First-principles data

Calculations on Ba₃Bi₂Te₂S₄ (space group R3̄m) with r2SCAN+rVV10 yield a specific heat at constant volume at 298 K of 0.219 J/g·K.

With r2SCAN, we obtain for Al₂Ge₂O₇ (space group C2/c) a maximum polar-mode LO frequency ω_LO of 1037 cm⁻¹.

With r2SCAN, we obtain for Ta2Si (space group I4/mcm) a pressure derivative of the highest mode frequency of 3.4 cm-1/GPa, a Grüneisen parameter γ_i of the highest-wavenumber mode of 1.76, a minimum mode Grüneisen parameter for frequencies at or above 50 cm-1 of 1.3 and a bulk modulus of 229 GPa.

With r2SCAN and PBEsol+U, we obtain for Na₁₀EuSn₁₂ (space group I4̄3m) a maximum thickness-shear-mode (TSM) coupling coefficient k² of 0.9 %, a highest transverse thin-film piezoelectric coefficient e_31,f of 0.16 C/m2 and a highest piezoelectric harvester figure of merit of 0.14 GPa.